DFT results

[binary-encounter-Bethe (BEB) theory on Hartree-Fock orbitals with an ωB97M-V threshold] gaseous Fe(OH), name: hydroxoiron (remark: not checked against measurements; Hartree-Fock's electronic state may differ from DFT's; a ground state's spin is unsure): peak value of the total electron ionisation cross-section Q_ion = 5.43 Å², position of the maximum in the electron ionisation cross-section = 82 eV
[binary-encounter-Bethe (BEB) theory on Hartree-Fock orbitals with an ωB97M-V threshold] gaseous Co(NH2), name: amidocobalt (remark: not checked against measurements; Hartree-Fock's electronic state may differ from DFT's; spin-contaminated): peak value of the total electron ionisation cross-section Q_ion = 6.06 Å², position of the maximum in the electron ionisation cross-section = 74 eV
[binary-encounter-Bethe (BEB) theory on Hartree-Fock orbitals with an ωB97M-V threshold] gaseous FeOF2, name: difluorooxoiron (remark: not checked against measurements; its ionization threshold is unsure; Hartree-Fock's electronic state may differ from DFT's): peak value of the total electron ionisation cross-section Q_ion = 5.72 Å², position of the maximum in the electron ionisation cross-section = 124 eV
[binary-encounter-Bethe (BEB) theory on Hartree-Fock orbitals with an ωB97M-V threshold] gaseous TeH(iPr), name: hydrido(isopropyl)tellurium (remark: not checked against measurements): peak value of the total electron ionisation cross-section Q_ion = 13.7 Å², position of the maximum in the electron ionisation cross-section = 64 eV
[binary-encounter-Bethe (BEB) theory on Hartree-Fock orbitals with an ωB97M-V threshold] gaseous PS2, name: phosphorus disulfide (remark: not checked against measurements; its ionization threshold is unsure): peak value of the total electron ionisation cross-section Q_ion = 10.2 Å², position of the maximum in the electron ionisation cross-section = 60 eV
[binary-encounter-Bethe (BEB) theory on Hartree-Fock orbitals with an ωB97M-V threshold] gaseous CuH(acac), name: (acetylacetonato)hydridocopper (remark: not checked against measurements; Hartree-Fock's electronic state may differ from DFT's): peak value of the total electron ionisation cross-section Q_ion = 16.0 Å², position of the maximum in the electron ionisation cross-section = 88 eV
[binary-encounter-Bethe (BEB) theory on Hartree-Fock orbitals with an ωB97M-V threshold] gaseous AsClBr, name: bromochloroarsenic (remark: not checked against measurements): peak value of the total electron ionisation cross-section Q_ion = 10.7 Å², position of the maximum in the electron ionisation cross-section = 62 eV
[binary-encounter-Bethe (BEB) theory on Hartree-Fock orbitals with an ωB97M-V threshold] gaseous Ga(CF3)3, name: tris(trifluoromethyl)gallium (remark: not checked against measurements): peak value of the total electron ionisation cross-section Q_ion = 14.6 Å², position of the maximum in the electron ionisation cross-section = 124 eV